Computed values

BSE on r2SCAN predicts that tetragonal lithium tungsten nitride (Li6WN4) (No. 137) has a linear dichroism in N K-edge XAS of 1.95 Mb and a Bethe-Salpeter exciton binding energy Eb of the first N 1s absorption peak of 1.6 eV.

r2SCAN, from the Fermi surface gives TiReSi (P-62m) an average Drude plasma frequency of 2.31 eV.

r2SCAN, Reuss's bound at 300 K gives spinel MgTe4Y2 a bulk modulus in the Reuss approximation at room temperature from the r2SCAN meta-GGA of 42.0 GPa.

GGA-PBEsol predicts that the (21-31) surface of hexagonal yttrium ruthenium boride (YRu3B2) (No. 191) has a surface energy of 2.56 J m-2.

HSEsol gives tetragonal LaO4V (No. 141) a magnetic moment of 0.00 Bohr magnetons per atom.

HSE gives orthorhombic B3O6Sc (No. 72) (temperature: 300) a phonon thermal conductivity along c at room temperature from Boltzmann transport calculations with the HSE06 hybrid functional of 9.23 W/m·K.

r²SCAN gives orthorhombic calcium lead oxide (Ca2PbO4) (No. 55) a bulk modulus B of 118 GPa.

r2SCAN+U predicts that MnSb2O4 (P42/mbc) has a rigidity modulus of 17 GPa and a Young's modulus of elasticity of 46 GPa.